Se₃Cl₂ (#14), +2.4% uniaxial strain along [100] | r2SCAN+D3(BJ) | longest Se bond length in the first coordination shell 2.520 Å | mean lateral strain ε_lat -0.422 %
RbAuSe (Cmcm), +2.4% biaxial strain in the (100) plane | PBEsol | longest Se bond length in the first coordination shell 2.426 Å | strain component in the direction normal to (100) -0.100 %
ordered SnS₀.₅Se₀.₅ (#31), at 6 GPa | rVV10 | longest Se bond length in the first coordination shell 2.800 Å | ΔV/V -12.67 %
GeSbSe (#52), +1.5% biaxial strain in the (001) plane | PBE+D3(BJ) | longest Se bond length in the first coordination shell 2.414 Å | strain component in the direction normal to (001) -1.901 %
WMoSe2Te2 (P21/m), +1.5% uniaxial strain along [100] | PBE+D3(BJ) | longest Se bond length in the first coordination shell 2.553 Å | mean lateral strain ε_lat -0.532 %
Mg3Cd4HgSe8 (Pm), -2% biaxial strain in the (010) plane | LDA | longest Se bond length in the first coordination shell 2.617 Å | strain component in the direction normal to (010) 2.392 %
CdSnHg₂Se₄ (#47), -4.5% biaxial strain in the (001) plane | PBEsol | longest Se bond length in the first coordination shell 2.907 Å | strain component in the direction normal to (001) 5.317 %
CsAuSe (Cmcm), +0.75% biaxial strain in the (001) plane | PBEsol | longest Se bond length in the first coordination shell 2.423 Å | strain component in the direction normal to (001) -0.556 %
WMo3S6Se2 (Pm), -1% uniaxial strain along [010] | r2SCAN+D3(BJ) | longest Se bond length in the first coordination shell 2.531 Å | mean lateral strain ε_lat 0.189 %
PbMg5S3Se3 (Cm), at 4 GPa | r2SCAN | longest Se bond length in the first coordination shell 2.825 Å | ΔV/V -6.934 %
ordered Hf₀.₇₅Zr₀.₂₅Se₂ (#12), -1.6% biaxial strain in the (100) plane | PBE+D3(BJ) | longest Se bond length in the first coordination shell 2.672 Å | strain component in the direction normal to (100) 0.588 %
Te₅Se₇ (#1), -1% biaxial strain in the (001) plane | PBEsol | longest Se bond length in the first coordination shell 2.699 Å | strain component in the direction normal to (001) 1.526 %
HFeSe2 (Pnnm) | LDA | longest Se bond length in the first coordination shell 1.699 Å
SnGeSe2 (Pmn21) | rev-vdW-DF2 | longest Se bond length in the first coordination shell 2.807 Å
ZrSnSe4 (Imma), -1% biaxial strain in the (100) plane | PBE | longest Se bond length in the first coordination shell 2.816 Å | strain component in the direction normal to (100) 0.645 %
LuNbSe₆ (#6), at 2 GPa | PBE+D3(BJ) | longest Se bond length in the first coordination shell 2.846 Å | ΔV/V -3.969 %
ordered CdS₀.₇₅Se₀.₂₅ (#12), -1.5% biaxial strain in the (001) plane | r2SCAN | longest Se bond length in the first coordination shell 2.819 Å | strain component in the direction normal to (001) 1.301 %
BaNiOSe (#63), +0.5% uniaxial strain along [100] | PBE | longest Se bond length in the first coordination shell 2.356 Å | mean lateral strain ε_lat -0.166 %
GeSc₂SeTe₃ (#44), +4.5% biaxial strain in the (100) plane | PBE | longest Se bond length in the first coordination shell 2.932 Å | strain component in the direction normal to (100) -1.034 %
PtPdSe₄ (#14), -1% biaxial strain in the (001) plane | rev-vdW-DF2 | longest Se bond length in the first coordination shell 2.482 Å | strain component in the direction normal to (001) 0.427 %
ordered MoS₀.₂₅Se₁.₇₅ (#6), -1.2% uniaxial strain along [100] | PBE+D3(BJ) | longest Se bond length in the first coordination shell 2.531 Å | mean lateral strain ε_lat 0.229 %
orthorhombic CuSe | PBEsol | longest Se bond length in the first coordination shell 2.448 Å
ordered PdTe₀.₅Se₁.₅ (#4), +0.8% biaxial strain in the (010) plane | PBEsol | longest Se bond length in the first coordination shell 2.664 Å | strain component in the direction normal to (010) -0.890 %
NbW2MoSe8 (Pmm2), -1.5% uniaxial strain along [001] | PBE+D3(BJ) | longest Se bond length in the first coordination shell 2.572 Å | mean lateral strain ε_lat 0.283 %